Calculated properties

According to DFT-r2SCAN, Ce3(BO3)S3 [P-1] has a distance to the next valence band of its spin of 0.00 eV and a distance to the valence top of the other spin of 1.66 eV.
According to DFT-r2SCAN, Na3Y3US8 [R-3m, no. 166] has a distance to the next valence band of its spin of 0.04 eV.
At the r2SCAN+U level, cubic K2MnF6 shows a distance to the next valence band of its spin of 0.00 eV.
At the r2SCAN+U+rVV10 level, TlMgMnCl5 [C2/c, no. 15] shows a distance to the next valence band of its spin of 0.02 eV.
At the r2SCAN+rVV10 level, KGdMgTe3 [Cmcm, no. 63] shows a distance to the next valence band of its spin of 0.00 eV.
At the r2SCAN+U+rVV10 level, LiTlMnBr6 [P312, no. 149] shows a distance to the next valence band of its spin of 0.09 eV.
At the r2SCAN+U level, SrCaCoO4 [P-1, no. 2] shows a distance to the next valence band of its spin of 0.03 eV.
According to r2SCAN+U, CaFeInO4 [Cmcm] has a distance to the next valence band of its spin of 0.08 eV.
According to r2SCAN+U+rVV10, TlCdFe2Br8 [P1, no. 1] has a distance to the next valence band of its spin of 0.42 eV.
According to DFT-r2SCAN, K2Na3OsO6 [C2/m, no. 12] has a distance to the next valence band of its spin of 1.24 eV.
At the DFT-r2SCAN level, Na2AgSrF8 [P-1] shows a distance to the next valence band of its spin of 0.37 eV.
According to r2SCAN+U, CaNiF5 [C2/c, no. 15] has a distance to the next valence band of its spin of 0.40 eV.